β-Si3N4, (H_i–Va_N) defect complex, N site in a shell of 3 Si, mean radius 1.74 Å, charge states -2 and -3 with net moments of 0 μB and 1 μB respectively by DD-r²SCAN (remark: such barriers missed their lab check, and real ones can be far lower) → classical capture barrier from the configuration-coordinate curves (electron capture at charge -2) 0.03 eV, Marcus capture barrier (electron capture at charge -2) 0.03 eV